First-principles data

Crystal & Symmetry & Method & net magnetization [Bohr magnetons per atom] \\
\hline
Heusler Co$_{2}$MnSb & Fm-3m & DFT-LDA & 1.3 \\